DFT results

## Sr<sub>4</sub>AlRuO<sub>8</sub> (space group Cmmm), T/K = 600
r2SCAN meta-GGA results
phonon thermal conductivity along the a axis: 3.6 W/(m K)
lattice thermal conductivity κ<sub>l</sub> in the b direction: 3.2 W/(m K)
κ<sub>ph</sub> ∥ c: 3.6 W/(m K)

## ordered Ga<sub>0.5</sub>Al<sub>1.5</sub>O<sub>3</sub> (space group P-1)
r2SCAN meta-GGA results
root-mean-square displacement of Ga along one axis at 298 K: 0.058 Å
root-mean-square displacement of Al along one axis at 298 K: 0.059 Å
root-mean-square displacement of O along one axis at 298 K: 0.065 Å

## AgFeF5 (space group C2/c), at 300 K
r2SCAN+U results
median phonon group velocity (heat-carrying modes, κ<sub>max</sub> direction): 1.8 km/s
median phonon scattering time for heat-carrying modes in the direction of best heat conduction: 1.4 ps

## TlYTe2 (space group R-3m)
r2SCAN and r2SCAN+rVV10 results
largest ω<sub>LO</sub> among the polar modes: 195 cm-1